First-principles data

Al₂VSc(110) surface (space group No. 47), 9.1 Å film
functional: DFT-PBEsol
surface formation energy: 1.6 J m⁻²

zinc blende GeC
functional: DFT-PBE
mass per unit volume: 5.756 g/cm3
mean nearest-neighbour distance: 1.994 Å
average nearest-neighbor distance around Ge (CN = 4): 1.994 Å
average nearest-neighbor distance around C (CN = 4): 1.994 Å

ordered Sn₀.₂₅Ge₀.₇₅(112̄0) surface (space group No. 160), 8.5 Å film, hydrogen-capped
functional: r²SCAN+rVV10
calculated direct band gap: 1.001 eV

In6PAs5 (space group Pm), Se substituting for As (site 4 of 5), 1 in 10
functional: DFT-PBEsol
calculated energy of the lowest unoccupied state relative to the highest occupied state: 0.000 eV

SnPbSb₂ (space group No. 187)
functional: DFT (LDA)
volume: 35 Å3/atom

zinc-blende CdTe (space group F-43m)
functional: HSE06@PBE
calculated bandgap energy: 1.3 eV
experiment: band gap 1.45 eV (bulk)

GeSi₂N₄(001) surface (space group No. 11), 13.6 Å film
functional: HSE06@PBE
valence band maximum below the vacuum level: 8.0 eV

MoW₂TaS₈ (space group No. 25), Cl substitutional on S (Cl(S)) (next to 2 Ta and 1 W), 1 in 16
functional: r²SCAN+D3(BJ)
DOS near EF (about ±0.4 eV): 0.124 states/eV per atom

InAl₅P₅As (space group No. 146)
functional: DFT-PBE
me*: 0.34 m0

SrCl2, (010) film, about 13 Å thick, with I for the outermost Cl
functional: LAK
valence band maximum below the vacuum level: 6.9 eV

NaLiBa5CaN2 (space group Amm2)
functional: PBE+D3(BJ)
remark: doubtful: it includes the strain energy of another functional's geometry
enthalpy of mixing ΔH_mix from the P6̄m2 end members NaLiBa₆N₂ and NaLiCa₆N₂: 10.54 meV/atom

NaBi (space group P4/mmm), (110) surface, 4.9 Å film
functional: DFT-PBE
surface formation energy: 0.2 J m⁻²

alpha-PbO (space group No. 129)
functional: SevenNet-l3i5 (machine-learned potential)
remark: doubtful: it includes the strain energy of another functional's geometry
ΔHf: -1.1 eV/atom
experiment: formation enthalpy -219.4 kJ/mol (red tetragonal, 298 K)

4H-ZnS
functional: DFT (r2SCAN)
length of lattice vector a: 3.808 Å
lattice parameter c: 12.47 Å
experiment: a = 3.82, c = 12.48 Å (4H)

Ti₂N₂O(010) surface (space group No. 9), 5.2 Å film
functional: DFT-PBE
CBM depth below vacuum: 4.2 eV

Au₃Y₃Sb₄ (space group No. 220), neutral Au-on-Sb antisite (Au(Sb)), 40-atom cell, from the pure elements
functional: DFT (r2SCAN)
formation energy: 1.3 eV

SiC (space group No. 44), N substitutional on C (N(C)), under +2.25% of biaxial strain in the (110) plane, 6.25% N
functional: hybrid DFT (HSE06)
calculated largest eigenvalue gap in the neighborhood of the Fermi level: 1.606 eV
calculated energy of the lowest unoccupied state relative to the highest occupied state: 0.000 eV
experiment: undoped SiC (4H, P63mc): band gap 3.2 eV (298 K)

ordered Al₀.₂₅Ga₀.₇₅Sb (space group No. 215)
functional: PBE+D3(BJ)
bulk modulus B0: 52 GPa

MoZrS₄ (space group No. 187), neutral Mo-on-S antisite (Mo(S)) (next to 3 Mo), 24-atom cell
functional: GFN1-xTB (tight binding)
remark: doubtful: it relaxed to a cell whose proportions differ from the given one's by over 8%
DOS near EF (about ±0.4 eV): 0.470 states/eV per atom

AlGa₂NP₂(100) surface (space group No. 44), 3.6 Å film
functional: revPBE
valence band maximum below the vacuum level: 5.1 eV

Rh₃Li₂NaO₆ (space group No. 12)
functional: DFT-PBE
bulk modulus B0: 119 GPa

ordered Ta₀.₅Nb₀.₅As₂(010) surface (space group No. 8), 10.1 Å film
functional: hybrid DFT (HSE06)
calculated bandgap energy: 0.0 eV

InGaSeTe (space group R3m), sheet, 2 layers
functional: r²SCAN+D3(BJ)
remark: doubtful
CBM depth below vacuum: 3.5 eV

TiTaRuCo (space group P4mm), (110) surface, 8.7 Å film
functional: DFT-PBE
surface formation energy: 2.1 J m⁻²

Ta, (001) film, about 10 Å thick, with Au for the outermost Ta
functional: optB86b-vdW
WF: 5.2 eV

PtNiSi2 (space group Pmn21), (100) surface, 7.0 Å film
functional: DFT (r2SCAN)
remark: doubtful: it includes the strain energy of another functional's geometry
surface formation energy: 1.7 J m⁻²

ordered GeTe₀.₂₅S₀.₇₅ (space group No. 160)
functional: DFT-PBEsol
ΔHf: -0.2 eV/atom

IrS2 (space group Pa-3)
functional: DFT (r2SCAN)
remark: doubtful
DOS near EF (about ±0.4 eV): 0.648 states/eV per atom

ZrMg (space group No. 166)
functional: DFT (r2SCAN)
volume: 22 Å3/atom

GaScO₃ (space group No. 161)
functional: DFT-PBEsol
relative permittivity εr (electronic contribution, averaged over directions): 4.671
polarization-averaged long-wavelength refractive index: 2.161
birefringence (ne − no): -0.051

Nb₂CO (space group No. 166)
functional: MACE-MPA-0 (machine-learned potential)
bulk modulus B0: 194 GPa

ZnO (space group F-43m), (110) surface, 6.5 Å film
functional: HSE06@PBE
calculated direct band gap: 2.949 eV
experiment: bulk ZnO (zinc blende, F-43m): band gap 3.27 eV